compound	symmetry	system	method	median free path ℓ of the phonons that carry heat [nm]	κ-weighted median phonon speed [km s⁻¹]	thermal-conductivity-weighted median phonon lifetime [ps]
Li3GaSiO5	Pna21	for T = 600 K	DFT (r2SCAN)	31	3.6	8.1
SrCu3Mn4O12	Im-3	for T = 300 K	r²SCAN+U	84	4.2	18
half-Heusler TiIrAs	-	for T = 600 K	DFT (r2SCAN)	40	2.5	13
Y2TeSe2	Immm	for T = 600 K	r²SCAN+rVV10	8.9	2.1	4.4